DFT results

Mg2Cd2Zn2Se5S [C2] was studied in PET-OMat-S (machine-learned potential), where its bulk modulus K equals 49 GPa.

V12GeAs3 [Fm-3] was studied in r²SCAN, where its crystallographic density D_x equals 7.183 g/cm3, its ⟨d_NN⟩ equals 2.418 Å, its a-axis lattice constant equals 9.436 Å, its Ge–neighbour distance averaged over the 12 closest atoms equals 2.643 Å and its As–neighbour distance averaged over the 12 closest atoms equals 2.636 Å.

GaCuZr [Pnma] was studied in MACE-MPA-0 (machine-learned potential) (remark: without LO-TO splitting), where its maximum zone-center phonon frequency (no LO-TO splitting) equals 245 1/cm.

Within rev-vdW-DF2, TaTe4Cl [C2/c] is found to have a ΔH_f of -0.40 eV/atom.

Within MS1, the Ir_Fe defect (next to 8 Fe) in D03 AlFe3 (1 in 24) is found to have a density of states N(E) averaged over approximately E_F ± 0.4 eV of 0.842 states/eV per atom, a spin polarization ratio near the Fermi energy of -46.67 %, a net spin magnetization integrated over the cell of 54.82 μB and a largest atomic spin magnetic moment of 2.526 μB.

zircon-type CrLuO4 was studied in PBEsol+DMFT, where its calculated energy gap equals 0.00 eV.

The (010) face of SnRuLa3 [P21/m] (7.2 Å film) was studied in HISS (remark: doubtful: it includes the strain energy of another functional's geometry), where its γ_surf equals 0.92 J/m2.

MoWTa2 [P4mm] was studied in PET-OMAD-S (machine-learned potential), where its volume equals 16.5 Å^3/atom.